DFT results

r²SCAN predicts that ScNi6Al6 in Immm has a shortest Ni–Ni distance of 2.43 Å, a shortest Ni–Al bond length of 2.44 Å and a shortest Sc–Al bond length of 2.75 Å.
r²SCAN predicts that LaPd5InP2 in P4/mmm has a bare conduction-electron plasma energy Ep of 4.15 eV, a smallest principal Drude plasma energy ħω_p of 4.07 eV, a position of the lowest plasmon resonance of 13.42 eV, a plasmonic figure of merit −ε′/ε″ at 633 nm of 0.37, a solar absorptance αs (opaque) of 42 % and a VLT (10 nm film) of 31 %.
r²SCAN gives CaPtP2 in P2/m a Vzz(Ca) of 1.89 ×10²¹ V/m², an asymmetry parameter η of the Ca EFG tensor of 0.61, a Ca NQCC (absolute value) of 1.87 MHz, a highest pure quadrupole resonance frequency of calcium of 0.385 MHz, a Vzz(P) of 7.14 ×10²¹ V/m² and an asymmetry parameter η of the P EFG tensor of 0.37.
r²SCAN predicts that BaY2Ge3O10 in P2_1/m has a hole effective mass at 6° from the a axis of 5.8 m_e, an effective hole mass parallel to b of 12 m_e and a hole mass 6° off the ab-plane normal of 20 m_e.
r2SCAN+rVV10 predicts that TlSe2F9 in P-1 has an average volume per atom of 15 Å^3/atom.
r2SCAN+rVV10 shifted to the HSE06 gap gives RbMgAuS2 in Cmme an absorption threshold for vertical transitions at α = 1 μm⁻¹ of 3.16 eV, a calculated absorption edge offset above Eg of 0.21 eV, an absorption threshold for vertical transitions at α = 10 μm⁻¹ of 3.87 eV, a direct absorption coefficient at 589 nm of 0.00 per μm and a theoretical maximum power conversion efficiency of a 0.5 μm thick solar cell from direct absorption of 3.2 %.
r²SCAN gives Ni2CoSb in P4/mmm a bare conduction-electron plasma energy Ep of 4.72 eV, a position of the lowest plasmon resonance of 16.75 eV, a solar absorptance αs (opaque) of 41 %, a VLT (10 nm film) of 20 %, a hyperbolic bandwidth of 0.00 eV and a mean imaginary part of the interband dielectric function from 800 to 2500 nm of 30.
r²SCAN gives Sr2Cu5Zn4 in Fmmm a Sr 4d contribution to N(EF) in states per eV per Sr atom of 0.54, a Cu 3d contribution to N(EF) in states per eV per Cu atom of 0.082 and a Zn 3d contribution to N(EF) in states per eV per Zn atom of 0.007.